Crystal, Space group, System, Theory, Remark, Result
bare Rh(111), -, "ordered monolayer of the phosphonic acid C8H19O3P (R-PO(OH)2 → RPO3H* + ½ H2, R = octyl), 4.02 molecules per nm², 1 per cell", r2SCAN+rVV10 on rev-vdW-DF2 geometries, not checked against measurements, "per-molecule reaction energy ΔEr (from the uncoated surface and gaseous reactant, ΔEr < 0 favorable) -2.38 eV; substrate work function before coating 5.25 eV"
diamond cubic Si, Fd-3m, "Ge on Si's site next to interstitial N, net spin 1 μB at charge 0 and 0 μB at charge -1, in a metastable form at charge 0", HISS, -, ΔQ in the one-dimensional configuration coordinate diagram (0/-1) 2.49 amu^½ Å; largest single-atom relaxation between charge states 0 and -1 0.50 Å
amorphous In-Ga oxide (In:Ga = 2:1), -, "In atom (bonded to 6 O; to 7 O without the defect; 2.43 Å from the defect) at an O vacancy holding one H (charge +1; as H on metal; the missing O was bonded to 2 In and 2 Ga; nearest metals Ga at 1.8 Å, In at 2.2 Å, Ga at 2.3 Å, In at 2.4 Å and Ga at 3.4 Å)", r2SCAN, "not checked against measurements; a learned potential made the glass; the structure isn't a minimum in HSE06; without the cell's charged background, about 0.2 eV higher per unit of positive charge; with the core hole its sign may differ", "In 1s binding energy shift without final-state effects, relative to the In average in the defect-free film 0.58 eV; initial-state indium 1s core-electron binding energy minus that of the same atom without the defect 0.30 eV"
polar orthorhombic (Pca21) HfO₂ with Ca on 6.25% of the cation sites and Ta on 12.5% of the cation sites, -, "fully relaxed Hf₂₆Ta₄Ca₂O₆₄ supercell, one special quasi-random structure", r2SCAN+rVV10, "the atoms moved further after the cell was relaxed, which leaves some stress", "mean static relative permittivity at constant strain 22.7; κ along the long axis a (static, fixed strain) 20.0; b-axis static k value at fixed strain 25.0; polar-axis (c) static dielectric constant, strain-clamped 23.2"